Simulation summary

InGaZnO4 (amorphous), O atom (bonded to 2 Ga and 1 Zn; 3.04 Å from the defect) at interstitial H (charge -1; as H on metal; nearest metals Zn at 1.7 Å, Zn at 1.7 Å, In at 2.6 Å, Ga at 3.3 Å and Zn at 3.3 Å) by LAK on r2SCAN geometries (remark: such values missed their lab check; a learned potential made the glass; usually not the lowest form at this charge) -> oxygen-17 quadrupolar coupling C_Q 4.99 MHz